DFT results

## KVS3 (P21/m, #11)
r2SCAN+rVV10 results
electronic density of states at the Fermi level N(EF): 0.060 per eV per atom